Computed values

We ran r²SCAN on InAlS3 (P61) and found that its first-neighbor distance r(Al–S) is 2.24 angstrom and its first-neighbor distance r(In–S) is 2.50 angstrom.

When C₈H₁₂N₆O₇ (No. 4) is calculated with r2SCAN+rVV10, the first-neighbor distance r(H–O) is 0.98 angstrom, the first-neighbor distance r(H–N) is 1.01 angstrom, the first-neighbor distance r(C–H) is 1.08 angstrom, the first-neighbor distance r(O–N) is 1.22 angstrom, the first-neighbor distance r(C–O) is 1.26 angstrom and the first-neighbor distance r(C–N) is 1.33 angstrom.

We ran r²SCAN on Sn₆CuCa₂ (No. 38) and found that its first-neighbor distance r(Cu–Sn) is 2.52 angstrom, its NN Sn–Sn separation is 2.85 angstrom and its first-neighbor distance r(Ca–Sn) is 3.27 angstrom.

When ZnFe₅Ti₆ (No. 71) is calculated with r²SCAN, the first-neighbor distance r(Ti–Fe) is 2.57 angstrom and the first-neighbor distance r(Ti–Zn) is 2.65 angstrom.

When Sm3BiO7 (Cmcm) is calculated with r²SCAN, the first-neighbor distance r(Bi–O) is 2.08 angstrom and the first-neighbor distance r(Sm–O) is 2.28 angstrom.

When CeGdOs2P2O2 (P4mm) is calculated with r²SCAN, the first-neighbor distance r(Gd–O) is 2.30 angstrom, the first-neighbor distance r(Ce–O) is 2.33 angstrom and the first-neighbor distance r(Os–P) is 2.33 angstrom.

When Zn₂NaCs₃H₈ (No. 164) is calculated with r²SCAN, the first-neighbor distance r(Zn–H) is 1.62 angstrom, the first-neighbor distance r(Na–H) is 2.40 angstrom and the first-neighbor distance r(Cs–H) is 3.03 angstrom.

We ran r²SCAN on YScRuPt (F-43m) and found that its first-neighbor distance r(Sc–Ru) is 2.89 angstrom, its first-neighbor distance r(Y–Pt) is 2.89 angstrom and its first-neighbor distance r(Y–Ru) is 2.89 angstrom.

When Sr2Ge3O8 (C2/m) is calculated with r²SCAN, the first-neighbor distance r(Ge–O) is 1.86 angstrom and the first-neighbor distance r(Sr–O) is 2.40 angstrom.

We ran r²SCAN on GaZnV₂ (No. 123) and found that its NN V–V separation is 2.65 angstrom and its first-neighbor distance r(Zn–Ga) is 2.65 angstrom.

We ran r²SCAN on EuKP₄O₁₂ (No. 14) and found that its first-neighbor distance r(P–O) is 1.48 angstrom, its first-neighbor distance r(Eu–O) is 2.33 angstrom and its first-neighbor distance r(K–O) is 2.75 angstrom.

We ran r²SCAN on MgPt6Ge (P4/mmm) and found that its first-neighbor distance r(Mg–Pt) is 2.77 angstrom, its first-neighbor distance r(Pt–Ge) is 2.77 angstrom and its NN Pt–Pt separation is 2.77 angstrom.